First-principles data

Task: estimate the HSE06 result for ordered Si0.5Sn0.5 (P3m1, #156) (remark: without LO-TO splitting).
Answer: maximum zone-center phonon frequency (no LO-TO splitting) 358 1/cm

Task: estimate the AM05 result for La3FeSn (P4mm, #99).
Answer: average DOS within approximately ±0.2 eV of the Fermi level 0.558 states/eV per atom

Task: estimate the PBEsol result for NbGaF6 (R-3).
Answer: Hill-averaged shear modulus GH 1.05 GPa, Hill Young's modulus EH 2.67 GPa, elastic stiffness coefficient c11 3.76 GPa, elastic stiffness coefficient c12 -0.23 GPa and elastic stiffness coefficient c13 1.82 GPa

Q: What does PBEsol give for TiSiC2 (P63mc, #186) (ε_biax = -4.5% in the (10-10) plane)?
A: The average volume per atom is 10.9 Å³ per atom.

Task: estimate the LAK result for ordered AlP0.2Sb0.8 (I-4, #82) (ε_biax = +1.2% in the (001) plane).
Answer: strain energy per atom 2.504 meV/atom and average in-plane stress (σxx + σyy)/2 (tensile > 0) 1.156 GPa

Task: estimate the r2SCAN+SOC result for ScZrAu6 (P4/mmm, #123).
Answer: average DOS within approximately ±0.2 eV of the Fermi level 0.810 states/eV per atom

Task: estimate the M06-SX result for GaBP2 (P3m1) (+2% uniaxial strain along [1-100]).
Answer: calculated minimum direct band gap 1.673 eV

Q: What does PBEsol give for AgAlO2 (Pna21, #33) (ε_biax = -2.4% in the (001) plane)?
A: The strain energy per atom is 7.095 meV/atom and the average in-plane stress (σxx + σyy)/2 (tensile > 0) is -3.912 GPa.